Calculated properties

* OH-covered Cu<sub>2</sub>O(100) (5.6 bridging OH per nm²), a model for native Cu oxide, reaction Mo(MeCp)(CO)2(NO) → Mo(MeCp)(CO)(NO)* + CO (Mo(MeCp)(CO)2(NO) = dicarbonyl(methylcyclopentadienyl)(nitrosyl)molybdenum), 1.43 nm² supercell: optB88-vdW//r2SCAN+rVV10 (remark: not checked against measurements) energy change of reaction from isolated reactants to adsorbed products 0.07 eV, reaction energy from the separated reactants to the separated products 0.28 eV, desorption energy E<sub>des</sub> of the gas-phase product 0.21 eV
* α-cristobalite SiO2(101) with 4.9 single silanols per nm², reaction O-H* + Si(nPr)Cl3 → O-SiCl3* + C3H8 (first ligand exchange), 1.63 nm² cell: r2SCAN+rVV10 Si-O bond length of the newly formed bond in the product 1.59 Å
* pristine Ru(0001), C atom (bonded to 3 C and Ru; one of 2 alike) of intact adsorbed Ru(EtCp)2, adsorption density 0.99 nm⁻²: PBEsol ΔSCF on r2SCAN+rVV10 geometries (remark: not checked against measurements; at best metastable, as a reacted form is lower; the hole is probably overscreened in this small cell; a charge-transfer final state, so the main line may lie higher) core-level C 1s binding-energy shift (relative to C bonded to 3 C and Ru in gaseous Ru(EtCp)2, after adding the adsorbate-free surface's work function) 0.41 eV
* first intermediate in the aqueous cleavage of the Si-N bond of Si(SiH3)(NH2)2-NHSiH3 (a cluster model of silicon-rich nitride) by H3PO4, 3 further explicit waters, etchant at 1 mol/L, associative path; at this point: adduct: B3LYP-D4/C-PCM internuclear distance of the scissile Si–N bond to the leaving group 1.724 Å, length of the new Si-O bond 1.673 Å, angle of the new bond relative to the bond to the leaving group 122 deg
* dissociation of adsorbed NH<sub>2</sub> into adsorbed NH and H on N-covered, Si-terminated tetragonal MoSi<sub>2</sub>(112) (9.7 N nm⁻²), surface cell area 1.24 nm²: harmonic transition-state theory on r2SCAN+rVV10//rev-vdW-DF2 (remark: the same calculation in rev-vdW-DF2 missed its lab check on clean surfaces' barriers; the surface itself rearranges; the layer has a lower arrangement that the search missed; the barrier may be too high, as the path starts above the reactants' lowest state; may include a further rebuilding of the surface; the barrier may be too low, as DFT didn't follow the whole path) log10 of the forward rate coefficient in s⁻¹ at 200 °C -7.6, log10 of the forward rate coefficient in s⁻¹ at 300 °C -4.2, log10 of the forward rate coefficient in s⁻¹ at 400 °C -1.7
* bare Ir(111), C atom (bonded to H, 2 C and Pt) of intact adsorbed Pt(MeCp)Me3, coverage 0.98 per nm²: r2SCAN ΔSCF on r2SCAN+rVV10 geometries (remark: not checked against measurements) core-level C 1s binding-energy shift (relative to C bonded to H, 2 C and Pt in gaseous Pt(MeCp)Me3, 1.43, 1.43 and 2.33 Å from its heavy neighbours, after adding the adsorbate-free surface's work function) -0.40 eV, initial-state part of the C 1s shift (relative to C bonded to H, 2 C and Pt in gaseous Pt(MeCp)Me3, 1.43, 1.43 and 2.33 Å from its heavy neighbours, after adding the adsorbate-free surface's work function) 1.88 eV, final-state (screening) part of the C 1s shift (relative to C bonded to H, 2 C and Pt in gaseous Pt(MeCp)Me3, 1.43, 1.43 and 2.33 Å from its heavy neighbours, after adding the adsorbate-free surface's work function) -2.28 eV
* hexagonal wurtzite GaN with compensating cation and N vacancies at sublattice site fractions of 2.08% and 2.08% respectively, free of stress, Ga<sub>47</sub>N<sub>47</sub> per cell, coherent 180° polarization switching through the hexagonal layered form: DFT-PBEsol c-axis spontaneous polarization, half the polarization change on switching 128.5 μC cm⁻²
* O vacancy near the Al<sub>2</sub>O<sub>3</sub>/4H-SiC(0001) interface, amorphous Al<sub>2</sub>O<sub>3</sub> on 4H-SiC(0001) (Si face), interface no. 1, 5.9 Å from the interface into the Al<sub>2</sub>O<sub>3</sub>, site with 3 Al nearest neighbours: hybrid DFT (HSE06) (remark: one site in one model; shallow levels aren't counted; includes a wider rearrangement of the stack; a lower structure may be missing) trap charge state in equilibrium with E<sub>F</sub> at E<sub>v</sub> of 4H-SiC 2 e, q at E<sub>F</sub> = E<sub>CBM</sub> (4H-SiC) 0.00 e
* cubic Pt (space group Fm-3m), Li_Pt at the (111) intrinsic stacking fault: DFT (r2SCAN) (remark: not checked against measurements) segregation energy at the site closest to the fault plane (negative = bound) 0.054 eV, segregation energy at the lowest-energy site near the fault (negative = bound) -0.046 eV
* Pd_6 cluster on the clean m-HfO<sub>2</sub>(-111) surface, most stable three-dimensional or standing geometry: r2SCAN+rVV10 minimum Pd–Pd distance within the cluster 2.54 Å, minimum distance to surface O atoms 2.04 Å, Σq_Bader over the cluster atoms -0.03 e, Hirshfeld net spin population N↑ − N↓ of the cluster 0.0 μB, binding energy of the cluster to the surface, relative to the free cluster in the same frozen geometry (positive if bound) 6.82 eV
* fcc Cu, point defect Hf<sub>Cu</sub>: DFT-PBEsol (remark: this method missed its lab check) trace of the relaxation volume tensor 10.4 Å^3, strain derivative of the formation energy under tensile biaxial strain in the (111) plane -139 meV/%, strain derivative of the defect formation energy under uniaxial tension along [100] -19 meV/%
* H_i defect in amorphous Ga-Zn oxide, cation ratio Ga:Zn = 1:2, sample #1, 156 atoms: HISS + transition-state theory with r2SCAN prefactors (remark: a learned potential made the glass; the activation energy is too high, to judge by measurements) log D (base 10, D in cm²/s) at 100 °C with E<sub>F</sub> pinned at the CBM and trapping in the -1 charge state -22.4, log D (base 10, D in cm²/s) at 200 °C with E<sub>F</sub> pinned at the CBM and trapping in the -1 charge state -17.7, log D (base 10, D in cm²/s) at 300 °C with E<sub>F</sub> pinned at the CBM and trapping in the -1 charge state -14.7, log D (base 10, D in cm²/s) at 400 °C with E<sub>F</sub> pinned at the CBM and trapping in the -1 charge state -12.5
* zircon-type HfSiO<sub>4</sub>, point defect V<sub>Hf</sub>, lowest-energy configuration for each charge state: hybrid DFT (HSE06) (remark: a doubtful state; not checked against measurements) lowest eigenvalue of the elastic dipole tensor in charge state -4, with the Fermi level at the VBM (positive for lattice expansion) 18.2 eV, median eigenvalue of P<sub>ij</sub> for q = -4 and E<sub>F</sub> = E<sub>v</sub> (positive = lattice expansion) 18.2 eV, P<sub>max</sub>(q = -4, E<sub>F</sub> = E<sub>VBM</sub>), largest eigenvalue of the elastic dipole tensor (positive = expansion) 27.9 eV
* CCHCHCHC(a) → CHCHCHC(a) + C(a) on RuSi(110) (CsCl prototype, Ru/Si termination): rev-vdW-DF2 (remark: not checked against measurements) ΔE of reaction with adsorbates at infinite separation 0.76 eV
* Mo(NH)(CO)<sub>2</sub>* → MoN(CO)<sub>2</sub>* + H* on the Mo/N-terminated β-Mo<sub>2</sub>N(001) surface: RPBE//rev-vdW-DF2 forward activation barrier from the adsorbed reactant 1.01 eV
* monoclinic ZrO<sub>2</sub> (space group P2<sub>1</sub>/c), vacant O lattice site, 4-fold coordinated O site, defect charge +2, isotropic average, scattering by free carriers not included: HSE06 (partly with r2SCAN force constants) + T-matrix and Boltzmann transport (remark: the same calculation in r2SCAN missed its lab check on dopants that give free carriers; the defect's scattering is probably a little low; the host's anharmonic force constants fit less well than usual; a lower structure may have been missed; this charge state may not be the stable one) lattice contribution to the thermal conductivity at room temperature with 1 × 10¹⁷ defects per cm³ 11.1 W/mK, 300 K lattice thermal conductivity at a defect density of 1E18 cm-3 11.1 W/mK, κ<sub>L</sub> at room temperature with 1 × 10¹⁹ defects/cm³ 10.9 W/mK, lattice contribution to the thermal conductivity at room temperature with 1 × 10²⁰ defects per cm³ 9.40 W/mK, phononic thermal conductivity at room temperature with 1 × 10²¹ defects per cubic centimetre 5.56 W/mK